Computed values

[HSE06 ΔSCF on r²SCAN geometries] amorphous indium zinc oxide with an atomic In:Zn ratio of 1:5, O atom (neighbours Zn at 1.96 Å (which has 4 O), Zn at 1.97 Å (4 O), Zn at 2.09 Å (5 O), In at 2.10 Å (5 O)), quenched, defect-free, sample ID 4 (remark: not checked against measurements; a learned potential made the glass): ΔBE(O 1s) relative to the O mean in the defect-free film = -0.42 eV
[HSE06 ΔSCF on r²SCAN geometries] amorphous In-Ga-Zn oxide (In:Ga:Zn = 1:3:6), O atom (of a hydroxyl; neighbours Ga at 1.92 Å (which has 4 O), Zn at 1.98 Å (4 O); H at 0.980 Å; 0.98 Å from the defect) at interstitial H (charge -1; as a hydroxyl; nearest metals Zn at 2.4 Å, Ga at 2.4 Å, Ga at 2.6 Å, Ga at 2.8 Å and Zn at 3.1 Å) (remark: a learned potential made the glass; metals trap two of the electrons, and in HSE06 such forms are almost never as stable as charge +1; without the cell's charged background, about 0.2 eV higher per unit of positive charge): ΔBE(O 1s) relative to the O mean in the defect-free film = 1.51 eV